Simulation summary

| Crystal | System | Method | Remark | Result |
|---|---|---|---|---|
| amorphous indium zinc oxide with an atomic In:Zn ratio of 1:3 | Zn atom (bonded to 4 O; 2.97 Å from the defect) at an O vacancy (charge +2; the missing O was bonded to 2 In and 1 Zn; nearest metals In at 2.4 Å, In at 2.4 Å, Zn at 2.7 Å, Zn at 3.0 Å and Zn at 3.4 Å) | r2SCAN | not checked against measurements; a learned potential made the glass; without the cell's charged background, about 0.2 eV higher per unit of positive charge; with the core hole its sign may differ | initial-state zinc 1s core-electron binding energy minus its mean value in the film without defects 0.22 eV; initial-state zinc 1s core-electron binding energy minus that of the same atom without the defect 0.06 eV |
| In-Ga-Zn oxide (amorphous, 1:3:6 metal atomic ratio) | In atom (bonded to 4 O; to 5 O without the defect; 3.82 Å from the defect) at an O vacancy with one H 2.9 Å away (charge -1; as H on metal; the missing O was bonded to 1 Ga and 2 Zn; the metals nearest to the vacant site are Ga at 1.5 Å, Zn at 1.7 Å, Zn at 1.8 Å, Zn at 2.7 Å and Ga at 3.3 Å) | HSE06 on r2SCAN geometries | such values missed their lab check, which had only other elements; a learned potential made the glass; metals trap two of the electrons, and in HSE06 such forms are almost never as stable as charge +1 | C_Q(¹¹⁵In) -299 MHz |